Computed values

Within DFT-HSE06, AgPbSeF(101) [P4/nmm, no. 129] (thickness t = 11.2 Å) is found to have a theoretical smallest direct gap of 1.818 eV.

Within DFT-HSE06, a (001) surface slab of Sr5Sn2 (thickness ~8 Å, Pb replacing the outermost Sn atoms) is found to have a theoretical smallest direct gap of 0.251 eV.

The (10-10) surface of Al3As2Sb [P63mc] (3.6 Å film) was studied in HLE16, where its theoretical smallest direct gap equals 2.228 eV.

Within HISS, a (11-20) surface slab of SrBiO3 (around 12 Å in thickness, indices relative to the ordered structure's axes, outermost O exchanged for S) is found to have a theoretical smallest direct gap of 2.287 eV.

Ga3Al3Sb2PAs3 [Cm, no. 8] was studied in DFT-HSE06, where its theoretical smallest direct gap equals 1.831 eV.

Within DFT-HSE06, pseudobrookite Sc2TiO5(010) (thickness t = 10.2 Å) is found to have a theoretical smallest direct gap of 4.931 eV.

Within HSE12, InTiF5 [Imm2] is found to have a theoretical smallest direct gap of 3.319 eV and a hole mass (harmonic mean over directions) of 0.911 m_e.

Within DFT-r2SCAN, the (010) surface of HgZnS2 [Pna21] (4.0 Å film) is found to have a theoretical smallest direct gap of 2.421 eV.

Within HSE12s, TlCuSe [P4/nmm] is found to have a theoretical smallest direct gap of 1.409 eV.

Within TASK, HfNH(110) [F-43m, no. 216] (thickness t = 7.0 Å) is found to have a theoretical smallest direct gap of 3.027 eV.

An ultrathin sheet of ordered BiOCl0.5Br0.5 [P4mm, no. 99] (2L) was studied in PBEsol+D3(BJ), where its theoretical smallest direct gap equals 2.762 eV.

The (001) surface of Pb2O3 [P21/c] (3.6 Å film) was studied in DFT-PBEsol, where its theoretical smallest direct gap equals 1.004 eV.